PET-MAD-S 1.6 (machine-learned potential) run on monoclinic ordered HfSSe0.5Te0.5 (space group Pm), neutral Te vacancy, supercell size: 24 atoms, reference: pure elements (remark: doubtful: it includes the strain energy of another functional's geometry) finished: defect formation energy = 2.18 eV
MACE-MPA-0 (machine-learned potential) run on cubic GeTe (space group Fm-3m), neutral Te on the Ge site, germanium-rich, 32 atoms/cell finished: defect formation energy = 0.80 eV
DFT (PBE) run on Cd2HgCl6, neutral Cl vacancy (next to 3 Cd) in a sheet, supercell size: 27 atoms, reference: pure elements finished: defect formation energy = 2.59 eV
DFT (PBE) run on Co3NiSi8 (space group Cmmm), neutral Ni-on-Si antisite (next to 2 Co and 2 Ni), 24-atom cell, from the pure elements (remark: doubtful: it includes the strain energy of another functional's geometry) finished: defect formation energy = 1.02 eV
rVV10 run on monoclinic CdSn5S6 (space group Pm), neutral S on the Sn site (site 3 of 5), supercell size: 24 atoms, reference: pure elements finished: defect formation energy = 1.86 eV
DFT (PBEsol) run on Nb4CoP (space group P4/mcc), neutral Nb vacancy, 24-atom cell, from the pure elements (remark: doubtful: it includes the strain energy of another functional's geometry) finished: defect formation energy = 3.46 eV
DFT (PBE) run on Ba2HfO4 (space group I4/mmm), neutral Cu interstitial, 35-atom cell, from the pure elements finished: defect formation energy = 4.41 eV
PET-MAD-S 1.6 (machine-learned potential) run on FeB-type TiSi (space group Pnma), neutral Ti vacancy, silicon-rich, 32 atoms/cell finished: defect formation energy = 1.54 eV
DFT-LDA run on SrCaZr2Al8 (space group Cm), neutral Al-on-Zr antisite (next to 12 Al, 1 Sr and 3 Zr), 36-atom cell, from the pure elements (remark: doubtful: it includes the strain energy of another functional's geometry) finished: defect formation energy = 2.03 eV
DFT (PBE) run on cubic perovskite BaHfS3, neutral S vacancy, supercell size: 40 atoms, reference: pure elements (remark: doubtful) finished: defect formation energy = 2.30 eV
DFT (PBEsol) run on tetragonal CdIn2Se4 (space group P-42m), neutral In on the Cd site, supercell size: 28 atoms, reference: pure elements finished: defect formation energy = 0.71 eV
DFT-LDA run on In2GaTe2Se (space group P3m1), neutral In vacancy (next to 6 Te), 24-atom cell, from the pure elements (remark: doubtful: it includes the strain energy of another functional's geometry) finished: defect formation energy = 0.60 eV
DFT (PBE) run on CuPt-ordered Al0.5Ga0.5As, neutral Ga vacancy, supercell size: 28 atoms, reference: pure elements finished: defect formation energy = 3.51 eV
DFT-LDA run on HfW3Al2C2 (space group P3m1), neutral Hf-on-W antisite (site 3 of 3), 32-atom cell, from the pure elements finished: defect formation energy = -1.64 eV
DFT (PBEsol) run on Hf3TiC4 (space group R-3m), neutral B interstitial, 32-atom cell, from the pure elements (remark: doubtful: it includes the strain energy of another functional's geometry) finished: defect formation energy = 2.48 eV
DFT (PBE) run on trigonal K2PdC2 (space group P-3m1), neutral Pd vacancy, supercell size: 30 atoms, reference: pure elements (remark: doubtful: it includes the strain energy of another functional's geometry) finished: defect formation energy = 1.57 eV